Calculated properties

| compound | space group | system | experimental value | functional | remark | result |
|---|---|---|---|---|---|---|
| Hg4ZnSe2Te3 | Cm | neutral Hg vacancy (site 2 of 4), 30-atom cell, from the pure elements | - | MS1 | doubtful: it includes the strain energy of another functional's geometry | E_form 1.43 eV |
| monoclinic Ga6P4AsSb | Pm | neutral antisite antimony on the phosphorus sublattice (site 1 of 4), 24-atom simulation cell | - | r2SCAN+D3(BJ) | - | computed max. energy gap near E_F 0.664 eV; computed HOMO-LUMO gap 0.664 eV |
| tetragonal TiTaSn4 | I4/mcm | neutral tantalum vacancy, 24-atom simulation cell | - | DFT-LDA | - | DOS within ~0.4 eV of E_F 0.694 states/eV per atom |
| tetragonal AgInGa2 | P4/mmm | neutral antisite indium on the silver sublattice, 32-atom simulation cell | - | HSE06 hybrid DFT | - | DOS within ~0.4 eV of E_F 0.317 states/eV per atom |
| monoclinic Sn3Ge2Si7 | Cm | - | - | PET-MAD-S 1.6 (machine-learned potential) | - | enthalpy of formation 0.11 eV atom⁻¹ |
| MgRh4In3 | I4/mmm | Tl substituting for In (site 1 of 2), 8.33% Tl | - | MVS | - | DOS within ~0.4 eV of E_F 0.249 states/eV per atom |
| NbS | P3m1 | - | - | vdW-DF3-opt1 | - | DOS within ~0.4 eV of E_F 0.607 states/eV per atom |
| trigonal YTlGeBr6(11-20) slab | P312 | film 14.4 angstroms in thickness | - | mBEEF | - | CBM depth below vacuum 3.21 eV |
| hexagonal Ti4InBiN2(11-20) slab | P-6m2 | film 4.8 angstroms in thickness | - | DFT (PBEsol) | - | DOS within ~0.2 eV of E_F 0.666 states/eV per atom |
| Rb4HfTe4 | I-42m | - | - | DFT (PBEsol) | - | C33 32.06 GPa; C44 3.71 GPa; Poisson's ratio (Hill) 0.317; polycrystalline longitudinal sound velocity 2.245 km/s; aggregate shear-wave velocity V_S 1.161 km/s; θ_D from the mean sound velocity 109.3 K |
| CrGa4 | Im-3m | neutral Cr-on-Ga antisite, 25-atom cell | - | r2SCAN meta-GGA | doubtful | DOS within ~0.4 eV of E_F 0.268 states/eV per atom; spin polarization around the Fermi energy 32.42 %; total magnetization of the cell 3.054 Bohr magnetons; max. atomic spin moment m_s 3.427 Bohr magnetons |
| MgTe | R-3m | Bi substituting for Te, 1 in 14 | - | MS-B86bl | - | total magnetization of the cell 0.999 Bohr magnetons; max. atomic spin moment m_s 0.279 Bohr magnetons |
| tetragonal Ga3Al2N2P3(100) slab | I-4m2 | film 5.4 angstroms in thickness | - | r2SCAN+D3(BJ) | doubtful: the cells may differ in a second way, such as a distortion that only some of them made, so their differences needn't come from the stated change | specific surface energy 1.25 J/m² |
| monoclinic Y2Mo2Ge2C(100) slab | C2/m | film 9.2 angstroms in thickness | - | r2SCAN meta-GGA | - | work function φ 3.47 eV |
| tetragonal In4AlSb5 | I-4 | neutral aluminum vacancy, 40-atom supercell, referenced to the pure elements | - | DFT (PBEsol) | doubtful | E_form 1.98 eV |
| rock-salt NaCl(001) slab | - | film 14.0 angstroms in thickness | NaCl (Fm-3m): ionisation energy 8.54 eV (photoelectric threshold) | MS2 | - | ionization potential 6.92 eV |
| hexagonal Co2PdNi | P-6m2 | - | - | SCAN+rVV10 | - | DOS within ~0.4 eV of E_F 1.002 states/eV per atom; spin polarization around the Fermi energy -69.12 %; max. atomic spin moment m_s 2.023 Bohr magnetons |
| WMoS2Te2 | Pm | sheet, 1 layer | - | TM | doubtful: it includes the strain energy of another functional's geometry | enthalpy of formation -0.55 eV atom⁻¹ |
| CaIrO3-type MgSiO3 | - | lutetium on the magnesium site, 1 of 6 replaced | undoped MgSiO3 (enstatite, Pbca): band gap 8.8 eV (300 K, normal-incidence specular reflectance) | HSE06 hybrid DFT | - | computed max. energy gap near E_F 6.086 eV; computed HOMO-LUMO gap 0.000 eV |
| trigonal Sr3NbTi2O9 | P-3m1 | neutral antisite titanium on the strontium sublattice (site 2 of 2), 30-atom supercell, referenced to the pure elements | - | r2SCAN+D3(BJ)-ATM | - | E_form 4.34 eV |
| B4 MgSe | - | iodine on the selenium site, 1 of 36 replaced | - | MACE-MPA-0 (machine-learned potential) | - | energy of substitution 1.02 eV |
| triclinic Y8GaAl2 | P-1 | neutral interstitial aluminum, 33-atom supercell, referenced to the pure elements | - | r2SCAN meta-GGA | - | E_form -0.07 eV |
| cubic ZrCu4Zn | F-43m | neutral copper vacancy, 24-atom simulation cell | - | r2SCAN-L | - | DOS within ~0.4 eV of E_F 0.413 states/eV per atom |
| rhombohedral Sc2AuAl3 | R-3m | neutral carbon interstitial, 24-atom supercell, referenced to the pure elements | - | r2SCAN meta-GGA | - | E_form 1.25 eV |